Calculated properties

Al3PdIr2Zr3 (space group P-62m, no. 189) / PET-OMat-S (machine-learned potential) / lowest optical phonon at the zone centre (negative if imaginary): 106.8 cm⁻¹
FeYC2 (space group P4/nmm, no. 129) / DFT-r2SCAN (remark: doubtful) / lowest optical phonon at the zone centre (negative if imaginary): 106.3 cm⁻¹
Mo2LaSiGeC (space group P4mm, no. 99) / DFT-PBEsol / lowest optical phonon at the zone centre (negative if imaginary): 125.7 cm⁻¹
Cs2Cd2SbBi (space group P4mm, no. 99) / PET-OMAD-S (machine-learned potential) / lowest optical phonon at the zone centre (negative if imaginary): 32.29 cm⁻¹
Mn2GeSe4 (space group I-42m, no. 121) / DFT-r2SCAN (remark: doubtful: it relaxed to a cell whose proportions differ from the given one's by over 8%) / lowest optical phonon at the zone centre (negative if imaginary): 59.85 cm⁻¹
H8Mn3P2O12 (space group P21/c, no. 14) / DFT-HSE06 (remark: not the ground state) / lowest optical phonon at the zone centre (negative if imaginary): 71.36 cm⁻¹
Ga6ScMg (space group P4/mmm, no. 123) / DFT-PBEsol / lowest optical phonon at the zone centre (negative if imaginary): 68.32 cm⁻¹
ZrFeCo4 (space group F-43m) / PET-OMat-S (machine-learned potential) / lowest optical phonon at the zone centre (negative if imaginary): 111.1 cm⁻¹
PbIn2C (space group P63/mmc, no. 194) / PET-OMAD-S (machine-learned potential) / lowest optical phonon at the zone centre (negative if imaginary): 18.48 cm⁻¹
FeYSr2O6 (space group Fm-3m, no. 225) / DFT-PBEsol / lowest optical phonon at the zone centre (negative if imaginary): -131.3 cm⁻¹
C20H12N4S4 (space group C2/c, no. 15), at p = 3 GPa / rVV10 / lowest optical phonon at the zone centre (negative if imaginary): 36.60 cm⁻¹
ScB4P5 (space group I-4, no. 82) / PET-MAD-S 1.6+D3(BJ) (machine-learned potential) / lowest optical phonon at the zone centre (negative if imaginary): 119.1 cm⁻¹
Co3V (space group I4/mmm, no. 139) / PET-OMat-S (machine-learned potential) / lowest optical phonon at the zone centre (negative if imaginary): 183.2 cm⁻¹
Ag6In2BiSb (space group P-6m2) / MACE-MPA-0 (machine-learned potential) / lowest optical phonon at the zone centre (negative if imaginary): -34.31 cm⁻¹
IrGe (space group C2/m, no. 12) / SevenNet-l3i5 (machine-learned potential) / lowest optical phonon at the zone centre (negative if imaginary): 55.50 cm⁻¹
TiRbBr3 (space group P63/mmc, no. 194) / PET-OMat-S (machine-learned potential) / lowest optical phonon at the zone centre (negative if imaginary): -142.9 cm⁻¹
AlZnHf2 (space group Pmmm, no. 47) / DFT (LDA) / lowest optical phonon at the zone centre (negative if imaginary): 89.24 cm⁻¹
InAlGa4N6 (space group Cmmm, no. 65) / PET-OMat-S (machine-learned potential) / lowest optical phonon at the zone centre (negative if imaginary): 79.73 cm⁻¹
MoSnS4 (space group P2/m, no. 10) / optB88-vdW / lowest optical phonon at the zone centre (negative if imaginary): -69.17 cm⁻¹
C4Cl3CoO4Ge (space group R3, no. 146), at p = 1.5 GPa / SevenNet-l3i5+D3(BJ) (machine-learned potential) / lowest optical phonon at the zone centre (negative if imaginary): 57.26 cm⁻¹
W3TiS7Te (space group P3m1, no. 156) / rVV10 / lowest optical phonon at the zone centre (negative if imaginary): 14.22 cm⁻¹
C14H24N2NiO15P4 (space group C2/c, no. 15), at p = 4 GPa / rVV10 / lowest optical phonon at the zone centre (negative if imaginary): 51.30 cm⁻¹
Ti3Sb (space group Cmcm, no. 63) / PET-OMat-S (machine-learned potential) / lowest optical phonon at the zone centre (negative if imaginary): -47.35 cm⁻¹
Cu2Au3Ge (space group Cmmm) / DFT-PBEsol / lowest optical phonon at the zone centre (negative if imaginary): -27.77 cm⁻¹
CaGd2Zn6 (space group P6/mmm) / MACE-MPA-0 (machine-learned potential) / lowest optical phonon at the zone centre (negative if imaginary): 63.94 cm⁻¹
Ga4InAsPSb3 (space group P1, no. 1) / MACE-MPA-0 (machine-learned potential) / lowest optical phonon at the zone centre (negative if imaginary): 42.76 cm⁻¹
ZrB12 (space group Fm-3m), +1.2% biaxial strain in the (111) plane / DFT-HSE06 / lowest optical phonon at the zone centre (negative if imaginary): 193.7 cm⁻¹
SnAlTi4 (space group P-6m2, no. 187) / SevenNet-0 (machine-learned potential) / lowest optical phonon at the zone centre (negative if imaginary): 12.36 cm⁻¹
GaRh2Sc (space group Cmcm, no. 63) / DFT-PBEsol / lowest optical phonon at the zone centre (negative if imaginary): 71.02 cm⁻¹
ScAlO3 (space group R-3c) / WC / lowest optical phonon at the zone centre (negative if imaginary): -206.6 cm⁻¹
ZnRh2Nb (space group I4/mmm, no. 139) / PET-OMat-S (machine-learned potential) / lowest optical phonon at the zone centre (negative if imaginary): 142.1 cm⁻¹
Sc4RuAu2Ga (space group R-3m) / MACE-MPA-0 (machine-learned potential) / lowest optical phonon at the zone centre (negative if imaginary): 48.62 cm⁻¹